1. MgIn2GeN4 (I-42m), interstitial B: DFT-r2SCAN (remark: may include the filling of a band, with the framework broken) binding energy of one added B atom -2.70 eV
2. monoclinic BaPd$_5$Si$_{12}$ (#12): DFT-r2SCAN elongation of the equilibrium shape 1.03, flatness of the equilibrium shape 1.236, share of the equilibrium shape on its main form of face 21 %, mean surface energy of the equilibrium shape 0.95 J/m², formation energy of a 5 nm particle -0.143 eV per atom, sphericity of the equilibrium shape 0.95
3. orthorhombic LiAsN$_2$ (#33): DFT-r2SCAN computed band gap 3.88 eV
4. Nowotny–Juza lithium zinc nitride: DFT-r2SCAN density 4.98 g/cm³, energy above competing phases -96 meV/atom, cohesive energy 3.00 eV/atom; vs observed: density = 4.61 g/cm³ (antifluorite type)